Simulation summary

formula, space group, functional, result
triclinic C16H14CoN2O5, #2, r2SCAN+rVV10, average net Bader charge per N atom -1.33 e; average net Bader charge per H atom 0.16 e; average net Bader charge per Co atom 1.40 e; average net Bader charge per C atom 0.33 e; average net Bader charge per O atom -1.27 e
triclinic C11H11ClN2O6S, #2, r2SCAN+rVV10, average net Bader charge per C atom 0.12 e; average net Bader charge per H atom 0.18 e; average net Bader charge per O atom -1.16 e; average net Bader charge per N atom -1.41 e; average net Bader charge per S atom 3.14 e; average net Bader charge per Cl atom 3.28 e
orthorhombic RbVH2P2O6, #36, r2SCAN+U, average net Bader charge per Rb atom 0.90 e; average net Bader charge per V atom 2.08 e; average net Bader charge per H atom -0.59 e; average net Bader charge per P atom 3.68 e; average net Bader charge per O atom -1.53 e
hexagonal Mn12Hf2P7, #174, r2SCAN, average net Bader charge per Hf atom 1.72 e; average net Bader charge per Mn atom 0.52 e; average net Bader charge per P atom -1.39 e
tetragonal RuTa3, #123, r2SCAN, average net Bader charge per Ta atom 0.42 e; average net Bader charge per Ru atom -1.25 e
CaLaMgAg, F-43m, r2SCAN, average net Bader charge per Ca atom 1.28 e; average net Bader charge per La atom 0.94 e; average net Bader charge per Mg atom -0.54 e; average net Bader charge per Ag atom -1.68 e
monoclinic AlNi8B2, #12, r2SCAN, average net Bader charge per Ni atom -0.18 e; average net Bader charge per Al atom 1.94 e; average net Bader charge per B atom -0.25 e
tetragonal Ba4GeP4, #137, r2SCAN+rVV10, average net Bader charge per Ba atom 1.34 e; average net Bader charge per Ge atom 0.50 e; average net Bader charge per P atom -1.46 e
cubic Fe2NbTa, #225, r2SCAN, average net Bader charge per Ta atom 0.75 e; average net Bader charge per Nb atom 0.85 e; average net Bader charge per Fe atom -0.80 e
trigonal Hf6ON, #163, r2SCAN, average net Bader charge per Hf atom 0.59 e; average net Bader charge per O atom -1.52 e; average net Bader charge per N atom -2.00 e
orthorhombic CoAcC2, #38, r2SCAN, average net Bader charge per Ac atom 1.80 e; average net Bader charge per Co atom 0.10 e; average net Bader charge per C atom -0.95 e
rhombohedral Co10Ge3O16, #166, r2SCAN+U, average net Bader charge per Co atom 1.39 e; average net Bader charge per Ge atom 2.45 e; average net Bader charge per O atom -1.33 e
tetragonal AlYb2Si2, #127, r2SCAN, average net Bader charge per Yb atom 1.30 e; average net Bader charge per Al atom 0.68 e; average net Bader charge per Si atom -1.64 e
tetragonal Pt3Pd12Cr, #123, r2SCAN, average net Bader charge per Cr atom 1.05 e; average net Bader charge per Pd atom -0.03 e; average net Bader charge per Pt atom -0.23 e
SrFeC, P4/nmm, r2SCAN+rVV10, average net Bader charge per Sr atom 1.02 e; average net Bader charge per Fe atom 0.63 e; average net Bader charge per C atom -1.46 e
rhombohedral InTlICl, #160, r2SCAN+rVV10, average net Bader charge per Tl atom 0.65 e; average net Bader charge per In atom 0.71 e; average net Bader charge per I atom -0.60 e; average net Bader charge per Cl atom -0.75 e